Simulation summary

According to r2SCAN+rVV10, Rb₂As₃ (Fmmm, no. 69) has a mass density of 3.81 g/cm³, a formation energy ΔEcp relative to the most competing phases of -22 meV per atom and a cohesive energy (E_coh) of 2.71 eV/atom.

At the r2SCAN+D4 level, GeAsSe (Pnna) shows a bulk modulus of 26 GPa.

According to r²SCAN, WTi₃Bi₆O₁₈ (P1, no. 1) has a volume per atom of 13 Å^3/atom.

According to r²SCAN, CrNi₂Se₄ (101) (Cm, no. 8) (slab: large) has a ΔE_F* (r2SCAN) of 0.075 eV.

According to BEEF-vdW, on RPBE's structures, the (31-1) surface of Ta2Cr2C3 (C2/m) has an O adsorption energy (BEEF-vdW) of -1.79 eV.

At the r2SCAN+rVV10 level, GaMgAgTe₃ (110) (C222₁, no. 20) (remark: about 0.4 eV more on a face of like energy) shows a depth of the valence band maximum below the vacuum level in semilocal DFT of 5.06 eV and an electron affinity (semilocal DFT) of 3.57 eV.

According to r²SCAN, Ti3C2Se2 (R-3m) has a volume per atom of 15 Å^3/atom.

According to r²SCAN, CuPd₂Sr₃ (102) (Pnma, no. 62) has a work function Φ of 2.6 eV.